evGW0@r²SCAN predicts that InYAl2N4 in P3m1 has a calculated smallest valence-to-conduction band gap at the same k-point of 2.462 eV.
HSE06 hybrid DFT predicts that Ag2 As2 Ba1 Mg1 O8 in P-3 (using the BaMgAg2V2O8 cell parameters) (remark: doubtful) has a directional harmonic mean hole mass ⟨1/mh*⟩⁻¹ of 1.904 mₑ.
r²SCAN+D4 gives C9H3F2NO2S in C2/c a formation energy per atom of -0.33 eV per atom.
r2SCAN meta-GGA predicts that Au1 In1 S2 in Pna21 has a volume of 24.9 Å³/atom.
MACE-MPA-0 (machine-learned potential) predicts that Ni7 Pd5 in Cmmm (remark: without LO-TO splitting) has a highest optical phonon frequency at Γ of 249 1/cm.
HSE06 hybrid DFT predicts that Ba1 Ir1 La2 in R-3m ((0001) biaxial strain, ε = -0.5%) has a mean density of states in a window of roughly ±0.2 eV centred on EF of 0.774 states/eV per atom, an E(ε) − E(0) of 0.451 meV atom⁻¹ and an avg. in-plane stress (+ = tension) of -0.321 GPa.
PET-OMat-S (machine-learned potential) gives Co2 Fe1 Pd1 in P4/nmm a second-order elastic constant C44 of 107.0 GPa, a νH of 0.331, a polycrystalline longitudinal elastic wave velocity vl of 5.243 km/s, a vt (polycrystal) of 2.637 km/s and a Debye temperature from elastic wave velocities of 380.8 K.
optB88-vdW gives I1 Li4 N1 in P4/nmm a volume of 21.8 Å³/atom.
r2SCAN meta-GGA predicts that Bi2 Ga1 In1 in I-42d ((001) biaxial strain, ε = +2.4%) has an a of 6.722 Å, a unit-cell parameter c of 12.71 Å, a ρ of 6.970 g/cm3, a mean nearest-neighbour distance of 2.819 Å, a smallest first-neighbour distance of gallium of 2.776 Å and a d_max from Ga to its first coordination shell of 2.776 Å.
r²SCAN+rVV10 gives SrPdIn3Ga in Cm a mean density of states in a window of roughly ±0.4 eV centred on EF of 0.362 states/eV per atom.
MS1 gives C2 Hf1 Mg2 V3 in P3m1 a calculated E_gap of 0.00 eV.
HSE06 hybrid DFT gives In2 O6 W1 in C2/m (using the Bi2WO6 cell parameters) a calculated smallest valence-to-conduction band gap at the same k-point of 2.474 eV.